According to r2SCAN+U, Ba<sub>2</sub>YCoO<sub>5</sub> (P2<sub>1</sub>/c) has a maximum sphere-projected spin moment of 2.78 μ_B and an energy by which the best altermagnetic configuration is favored over the best non-altermagnetic one of -3.8 meV per magnetic atom.
According to r2SCAN, NbVCo (Imma) has a maximum sphere-projected spin moment of 0.79 μ_B, a splitting between spin-up and spin-down bands averaged over the top 1 eV of filled states of 0.064 eV, an avg. spin splitting (CBM to CBM + 1 eV) of 0.094 eV and a maximum current spin polarization of 7 %.
At the r2SCAN+U+rVV10 level, Tl<sub>2</sub>PbVCl<sub>6</sub> (P-1) shows a maximum sphere-projected spin moment of 2.48 μ_B.
At the r2SCAN level, Ta<sub>3</sub>W<sub>2</sub>Fe (P4/mmm) shows a maximum sphere-projected spin moment of 1.75 μ_B.
According to r2SCAN+U, Zn<sub>2</sub>MnSiO<sub>4</sub>(OH)<sub>2</sub> (P2<sub>1</sub>/c) has a maximum sphere-projected spin moment of 4.27 μ_B, a splitting between spin-up and spin-down bands averaged over the top 1 eV of filled states of 0.016 eV, an avg. spin splitting (CBM to CBM + 1 eV) of 0.009 eV and an energy by which the best altermagnetic configuration is favored over the best non-altermagnetic one of 0.0 meV per magnetic atom.
At the r2SCAN+U level, K<sub>2</sub>CuCdF<sub>6</sub> (Cmmm) shows a maximum sphere-projected spin moment of 0.81 μ_B.
According to r2SCAN, Fe<sub>3</sub>Rh<sub>4</sub>Pt (Pmma) has a maximum sphere-projected spin moment of 3.43 μ_B and an energy by which the best altermagnetic configuration is favored over the best non-altermagnetic one of -48 meV per magnetic atom.
At the r2SCAN+U level, iron dititanate (C2/c) shows a maximum sphere-projected spin moment of 3.46 μ_B and an energy by which the best altermagnetic configuration is favored over the best non-altermagnetic one of -1.2 meV per magnetic atom.
According to r2SCAN+U, CsNp<sub>2</sub>F<sub>7</sub> (Amm2) has a maximum sphere-projected spin moment of 3.45 μ_B and an energy by which the best altermagnetic configuration is favored over the best non-altermagnetic one of -0.8 meV per magnetic atom.
At the r2SCAN level, Ti<sub>9</sub>InAl<sub>2</sub> (P4/mmm) shows a maximum sphere-projected spin moment of 0.56 μ_B, a splitting between spin-up and spin-down bands averaged over the top 1 eV of filled states of 0.055 eV, an avg. spin splitting (CBM to CBM + 1 eV) of 0.061 eV, a maximum current spin polarization of 16 % and an energy by which the best altermagnetic configuration is favored over the best non-altermagnetic one of -9.3 meV per magnetic atom.
At the r2SCAN+rVV10 level, Na4Y3PuSe8 (R-3m) shows a maximum sphere-projected spin moment of 4.80 μ_B.
According to r2SCAN+U, Ca<sub>3</sub>Ni<sub>3</sub>PdO<sub>8</sub> (R-3m) has a maximum sphere-projected spin moment of 1.71 μ_B.
At the r2SCAN+U+rVV10 level, MgVBr4 (P2/m) shows a maximum sphere-projected spin moment of 2.58 μ_B.
According to r2SCAN, Zr2Mn3Ge (P63/mmc) has a maximum sphere-projected spin moment of 3.39 μ_B and an energy by which the best altermagnetic configuration is favored over the best non-altermagnetic one of -119 meV per magnetic atom.
At the r2SCAN level, Zr<sub>6</sub>CrAl<sub>2</sub> (P-62m) shows a maximum sphere-projected spin moment of 2.73 μ_B.
According to r2SCAN, CoIr<sub>2</sub> (I4/mmm) has a maximum sphere-projected spin moment of 1.97 μ_B.